r²SCAN run on La9Ce3N13 (space group #146) finished: modulus of rigidity = 26 GPa, E = 73 GPa
r²SCAN run on RuGa2Al (space group #136) finished: modulus of rigidity = 71 GPa, E = 178 GPa
r²SCAN run on ordered ScGa0.5Al0.5 (space group #38) finished: modulus of rigidity = 53 GPa, E = 130 GPa
r²SCAN run on VW6O12 (space group #146) finished: modulus of rigidity = 71 GPa, E = 181 GPa
r²SCAN+rVV10 run on CsErO2 (space group #61) finished: modulus of rigidity = 17 GPa, E = 45 GPa
r²SCAN+rVV10 run on silicon diiodide (space group #164) finished: modulus of rigidity = 12 GPa, E = 29 GPa
r²SCAN+U run on Cs4Li3Fe2Cr3O16 (space group P3) finished: modulus of rigidity = 13 GPa, E = 34 GPa
r²SCAN run on CaNd3Te4 (space group #166) finished: modulus of rigidity = 28 GPa, E = 72 GPa